First-principles data

Within HISS, Hf4Ru3Ir [I4/mmm] is found to have a density of states within about 0.2 eV of the Fermi level of 0.361 states/eV per atom.
Within TM, Ge6SSeTe4 [P3m1] is found to have a calculated widest gap near the Fermi level of 0.377 eV and a calculated gap between filled and empty levels of 0.377 eV.
Within hybrid DFT (HSE06), a Vac_Pb[0] center (site 2 of 4) in Pb8S4Se3Te [P-1] (32-atom supercell) is found to have a calculated widest gap near the Fermi level of 0.997 eV and a calculated gap between filled and empty levels of 0.000 eV.
the AuAsTe (100) surface [C2/m] (film 5.7 angstroms in thickness) was studied in hybrid DFT (HSE06), where its calculated smallest direct gap equals 1.715 eV.
beta-W-type Nb3In was studied in SG4, where its density of states within about 0.4 eV of the Fermi level equals 1.347 states/eV per atom.
Hf3TiAu4 [Fmm2] was studied in MACE-MPA-0 (machine-learned potential), where its bulk modulus equals 128 GPa.
Within DFT (r2SCAN), the IrPd2Zn5 (100) surface [I4/mmm] (film 5.8 angstroms in thickness) is found to have a work function of 4.59 eV.
Within DFT (PBEsol), CaRu2CP [Cmcm] is found to have a formation energy of -0.52 eV/atom.